Computed values

Calculations on Ca on Hf's site next to a vacancy of O in monoclinic HfO2 (P21/c) (in its lowest form at each charge) with HSE06 hybrid DFT (remark: not checked against measurements) yield an E_f(strained) − E_f(unstrained) for q = -2 at E_F = E_VBM, hydrostatic ΔV/V_0 = -1.5% of 134 meV, an E_f(strained) − E_f(unstrained) for q = -2 at E_F = E_VBM, hydrostatic ΔV/V_0 = +1.5% of -112 meV, a formation enthalpy change of the defect in charge state -2 with -2% equibiaxial strain in the (001) plane, Fermi energy at the valence-band edge of 400 meV, a formation enthalpy change of the defect in charge state -2 with +2% equibiaxial strain in the (001) plane, Fermi energy at the valence-band edge of -353 meV, a ΔE_f (q = -2, E_F = E_VBM) at -1% strain under uniaxial stress along [100] of 107 meV and a ΔE_f (q = -2, E_F = E_VBM) at +1% strain under uniaxial stress along [100] of -112 meV.
Calculations on a complex of a substitutional Bi dopant and a substitutional Ga dopant in germanium-I (energetically preferred configuration in each charge state) with HSE06 hybrid DFT yield a formation energy relative to the unstrained crystal at -1.5% hydrostatic volume strain, defect charge 0 of 112 meV, a formation energy relative to the unstrained crystal at +1.5% hydrostatic volume strain, defect charge 0 of -109 meV, a ΔE_f at -2% biaxial strain in the (001) plane, lowest-energy defect orientation, q = 0 of 193 meV, a ΔE_f at +2% biaxial strain in the (001) plane, lowest-energy defect orientation, q = 0 of -192 meV, a formation enthalpy change of the defect in charge state 0 with uniaxial loading along [110] to -1% strain, preferred orientation of 46 meV and a formation enthalpy change of the defect in charge state 0 with uniaxial loading along [110] to +1% strain, preferred orientation of -48 meV.
With HSE06 hybrid DFT, we obtain for a complex of S at the N position and S at the N position in 2H-aluminum nitride (energetically preferred configuration in each charge state) (remark: not checked against measurements) a formation energy relative to the unstrained crystal at -1.5% hydrostatic volume strain, defect charge 0 of 564 meV, a formation energy relative to the unstrained crystal at +1.5% hydrostatic volume strain, defect charge 0 of -555 meV, a formation energy at -2% (001) biaxial strain relative to the unstrained crystal, q = 0 of 878 meV, a formation energy at +2% (001) biaxial strain relative to the unstrained crystal, q = 0 of -953 meV, a formation enthalpy change of the defect in charge state 0 with uniaxial loading along [100] to -1% strain, preferred orientation of 128 meV and a formation enthalpy change of the defect in charge state 0 with uniaxial loading along [100] to +1% strain, preferred orientation of -205 meV.
Calculations on a complex of Mg at the Ga position and interstitial Li in wurtzite gallium nitride (energetically preferred configuration in each charge state) with HSE06 hybrid DFT (remark: not checked against measurements) yield a formation energy relative to the unstrained crystal at -1.5% hydrostatic volume strain, defect charge 0 of 125 meV, a formation energy relative to the unstrained crystal at +1.5% hydrostatic volume strain, defect charge 0 of -124 meV, a formation energy at -2% (001) biaxial strain relative to the unstrained crystal, q = 0 of 299 meV, a formation energy at +2% (001) biaxial strain relative to the unstrained crystal, q = 0 of -302 meV, a formation enthalpy change of the defect in charge state 0 with uniaxial loading along [100] to -1% strain, preferred orientation of 41 meV and a formation enthalpy change of the defect in charge state 0 with uniaxial loading along [100] to +1% strain, preferred orientation of -57 meV.